Computed values

Task: estimate the r2SCAN result for Nb3B3C in Cmcm.
Answer: bulk modulus 287 GPa

Q: What does r2SCAN+U give for TiHgAg2F6 in P-31m?
A: The formation energy is -2.19 eV/atom.

Task: estimate the r2SCAN result for ScBa3S4Cl in I4/mcm.
Answer: formation energy -2.44 eV/atom

Q: What does r2SCAN give for Mn3Ca2Ba2O9 in P3?
A: The density is 5.16 g/cm³, the energy above competing phases is 46 meV/atom and the cohesive energy is 5.36 eV/atom.

Task: estimate the r2SCAN result for Heusler SnZrCo2 in Fm-3m.
Answer: density 8.87 g/cm³, energy above competing phases -42 meV/atom, cohesive energy 5.00 eV/atom and states at Fermi level 0.19 per eV per atom
Measurements on it find a density of 8.99 g/cm³ (AlCu2Mn type, X-ray density).

Q: What does HSEsol give for Pb2RbClF4 in P4/mmm?
A: The theoretical least direct gap is 4.21 eV, the density is 6.31 g/cm³ and the energy above competing phases is 13 meV/atom.

Q: What does HSE06 give for RbLaNb2O7 in P4/mmm?
A: The theoretical band gap is 3.08 eV.

Q: What does r2SCAN give for ZnMg3S4 in P-43m?
A: The theoretical band gap is 3.58 eV.

Q: What does HSE06 give for HfAsO4Cl in P4/n?
A: The theoretical least direct gap is 6.16 eV.

Q: What does r2SCAN+rVV10 give for Sb2SeS2 in P21?
A: The volume is 28.2 Å³/atom.

Q: What does r2SCAN give for Cu2S in P43212?
A: The net magnetic moment is 0.00 μB/atom.

Task: estimate the HSE06 result for Ag2RbF7 in Pnma.
Answer: theoretical least direct gap 2.52 eV

Task: estimate the r2SCAN+D4 result for C3H6PN in P21/m.
Answer: volume 11.9 Å³/atom

Q: What does HSE06 give for AuHgSBr in Pnma?
A: The theoretical least direct gap is 2.48 eV.

Task: estimate the r2SCAN result for RhSb in Pnma (treated as non-magnetic).
Answer: theoretical band gap 0.00 eV

Q: What does a learned potential, harmonic, on a structure that the potential relaxed and DFT didn't give for CsTaCl6 in P63mc?
A: The lowest optical phonon at Γ (negative if imaginary) by a learned potential is 20 cm⁻¹, the highest phonon at Γ without the LO shift by a learned potential is 381 cm⁻¹, the lowest phonon among the waves that double the cell (negative if imaginary) by a learned potential is 13 cm⁻¹, the most imaginary phonon (negative, or 0 if there is none) by a learned potential is 0 cm⁻¹, the top of the phonon spectrum by a learned potential is 381 cm⁻¹ and the mean phonon frequency by a learned potential is 158 cm⁻¹.